DFT results

cubic SnTe, +3% equibiaxial strain in (001), other strain components zero
functional: PBEsol
mean distance to the nearest neighbour: 3.143 Å
shortest distance from Te to its first shell of neighbours: 3.143 Å
longest distance from Te to its first shell of neighbours: 3.237 Å

Li2NbVF6 in R3, +2.25% shear strain between [0001] and [11-20]
functional: PBEsol
remark: doubtful
mean distance to the nearest neighbour: 1.979 Å
shortest distance from Li to its first shell of neighbours: 1.932 Å
longest distance from Li to its first shell of neighbours: 2.131 Å